Simulation summary

| Formula | System | Functional | Cl-In distance at the transition state (a bond that the reaction forms) [Å] | S-O distance at the transition state (a bond that the reaction forms) [Å] | S-Cl distance at the transition state (a bond that the reaction breaks) [Å] | Lower bound on the transition state's imaginary frequency [cm-1] |
|---|---|---|---|---|---|---|
| clean In2O3(111), bixbyite (D5_3) structure | ligand transfer O* + SOCl2 → O-SOCl* + Cl*, which hands Cl to a top In atom (originally bonded to 5 O), 1.78 nm² cell | r²SCAN+rVV10 | 2.58 | 2.08 | 2.69 | 133 |